Formula	Case	Functional	Remark	Electronic energy of the triplet relative to the quintet [eV]
gaseous OsS	name: osmium monosulfide	B2GP-PLYP-D3(BJ)//ωB97X-D3(BJ)	the triplet is spin-contaminated, so the true gap may differ much	0.53
gaseous MoCpH2⁻	quintet, anion of: (cyclopentadienyl)dihydridomolybdenum	B2GP-PLYP-D3(BJ)//ωB97X-D3(BJ)	-	0.08
gaseous CoS⁺	quintet, cation of: cobalt monosulfide	ωB97M-V//ωB97X-D3(BJ)	the triplet is spin-contaminated, so the true gap may differ much	0.36
gaseous NbH2⁺	quintet, rearranged, cation of: niobium dihydride	PBE0-D3(BJ)//ωB97X-D3(BJ)	-	0.59
gaseous MoCl(OMe)	name: chloro(methoxo)molybdenum	r2SCAN-D4//ωB97X-D3(BJ)	-	0.74
gaseous CoCl2(SMe2)⁺	quintet, cation of: dichloro(dimethyl sulfide)cobalt	ωB97M-V//ωB97X-D3(BJ)	the triplet is spin-contaminated, so the true gap may differ much; a ground state's spin is unsure	0.14
gaseous MoCl2(NH2)⁻	quintet, anion of: amidodichloromolybdenum	PBE0-D3(BJ)//ωB97X-D3(BJ)	-	0.52
gaseous OsBr⁻	quintet, anion of: osmium monobromide	B2GP-PLYP-D3(BJ)//ωB97X-D3(BJ)	the triplet is spin-contaminated, so the true gap may differ much	0.72
gaseous Ru(OH)⁻	quintet, anion of: hydroxoruthenium	B2GP-PLYP-D3(BJ)//ωB97X-D3(BJ)	the triplet is spin-contaminated, so the true gap may differ much; a ground state's spin is unsure	0.29
gaseous RuMe⁺	quintet, cation of: methylruthenium	r2SCAN-D4//ωB97X-D3(BJ)	a ground state's spin is unsure	0.37
gaseous MnO2⁻	quintet, anion of: manganese dioxide	B2GP-PLYP-D3(BJ)//ωB97X-D3(BJ)	-	0.02
gaseous OsF2	name: osmium difluoride	PBE0-D3(BJ)//ωB97X-D3(BJ)	the triplet is spin-contaminated, so the true gap may differ much	0.52